Task: estimate the r2SCAN meta-GGA result for the Σ5 (110)/(7-10)[001] asymmetric tilt grain boundary in diamond-cubic Si (remark: not checked against measurements).
Answer: work of separation to the crystal's plain, relaxed faces 2.86 J/m² and work of cleaving the perfect crystal on the boundary's planes 3.30 J/m²

Task: estimate the r2SCAN meta-GGA result for the Σ29 (520)[001] symmetric tilt grain boundary in diamond-cubic C (remark: not checked against measurements).
Answer: work of separation to the crystal's plain, relaxed faces 9.69 J/m² and work of cleaving the perfect crystal on the boundary's planes 13.10 J/m²

Q: What does r2SCAN meta-GGA give for the bcc W Σ3[1-10](55-1)/(117) ATGB (remark: not checked against measurements)?
A: The work of separation to the crystal's plain, relaxed faces is 5.87 J/m² and the work of cleaving the perfect crystal on the boundary's planes is 7.91 J/m².

Task: estimate the r2SCAN meta-GGA result for the MgO (B1) Σ17[001](410) STGB (remark: not checked against measurements).
Answer: work of separation to the crystal's plain, relaxed faces 1.22 J/m² and work of cleaving the perfect crystal on the boundary's planes 2.95 J/m²

Task: estimate the r2SCAN meta-GGA result for the Σ41 (910)[001] symmetric tilt grain boundary in bcc Ta (remark: not checked against measurements; a lower structure may exist).
Answer: work of separation to the crystal's plain, relaxed faces 4.47 J/m²

Q: What does r2SCAN meta-GGA give for the (30-31) twin boundary of WC-structured TaN (remark: not checked against measurements)?
A: The work of separation to the crystal's plain, relaxed faces is 3.74 J/m² and the work of cleaving the perfect crystal on the boundary's planes is 6.25 J/m².

Task: estimate the r2SCAN meta-GGA result for the (211) twin boundary in rutile SnO2 (remark: not checked against measurements).
Answer: work of separation to the crystal's plain, relaxed faces 2.60 J/m² and work of cleaving the perfect crystal on the boundary's planes 3.56 J/m²

Task: estimate the r2SCAN meta-GGA result for the Σ21 (111) twist grain boundary in diamond-cubic Ge (remark: not checked against measurements).
Answer: work of separation to the crystal's plain, relaxed faces 2.07 J/m² and work of cleaving the perfect crystal on the boundary's planes 2.60 J/m²

Q: What does r2SCAN meta-GGA give for the Σ31 (651)[-111] symmetric tilt grain boundary in fcc Al (remark: not checked against measurements)?
A: The work of separation to the crystal's plain, relaxed faces is 1.70 J/m² and the work of cleaving the perfect crystal on the boundary's planes is 2.25 J/m².

Q: What does r2SCAN meta-GGA give for the Σ55 (756)[11-2] symmetric tilt grain boundary in bcc Nb (remark: not checked against measurements)?
A: The work of separation to the crystal's plain, relaxed faces is 3.83 J/m² and the work of cleaving the perfect crystal on the boundary's planes is 5.07 J/m².

Q: What does r2SCAN meta-GGA give for Σ3 [1-10] asymmetric tilt grain boundary with (11-1)/(-1-15) boundary planes in fcc Ag (remark: not checked against measurements; a lower structure may exist; may depend on the cell's size; the boundary is a wide layer)?
A: The work of separation to the crystal's plain, relaxed faces is 1.59 J/m².

Q: What does r2SCAN meta-GGA give for the (-211) twin plane in monoclinic ZrO2 (remark: not checked against measurements; a lower structure may exist)?
A: The work of separation to the crystal's plain, relaxed faces is 1.53 J/m².

Q: What does r2SCAN meta-GGA give for the (21-34) twin boundary in hcp Re (remark: not checked against measurements)?
A: The work of separation to the crystal's plain, relaxed faces is 5.85 J/m² and the work of cleaving the perfect crystal on the boundary's planes is 7.47 J/m².

Task: estimate the r2SCAN meta-GGA result for the Σ3 (55-7)/(-1-13)[1-10] asymmetric tilt grain boundary in rock-salt TiN (remark: not checked against measurements).
Answer: work of separation to the crystal's plain, relaxed faces 3.41 J/m² and work of cleaving the perfect crystal on the boundary's planes 5.92 J/m²

Task: estimate the r2SCAN meta-GGA result for the Σ59 (553)[1-10] symmetric tilt grain boundary in rock-salt TiC (remark: not checked against measurements).
Answer: work of separation to the crystal's plain, relaxed faces 7.38 J/m² and work of cleaving the perfect crystal on the boundary's planes 9.89 J/m²

Q: What does r2SCAN meta-GGA give for the Σ13 (001) twist grain boundary in fcc Cu (remark: not checked against measurements)?
A: The work of separation to the crystal's plain, relaxed faces is 2.77 J/m² and the work of cleaving the perfect crystal on the boundary's planes is 3.52 J/m².